DFT results

Al substituting for Si at the Σ9 (221)[1-10] symmetric tilt grain boundary in fluorite CoSi2, one solute atom per 1.27 nm² by RPBE (remark: not checked against measurements) -> lowest segregation energy, referenced to a substitutional site in bulk CoSi2 (negative values favour segregation) -0.33 eV